Within r2SCAN+rVV10, SrPtO₃ (space group P6₃/mmc) is found to have a conduction-band effective mass of 0.86 m0.